First-principles data

## In2GeSiO7 (space group Cm), +4.5% shear strain between [001] and [010]
GGA-PBEsol results
E(ε) − E(0): 5.612 meV per atom
shear component of the stress tensor: 3.218 GPa

## SnCr2PbO6 (space group P4mm)
rev-vdW-DF2 results
ΔEf: -1.7 eV per atom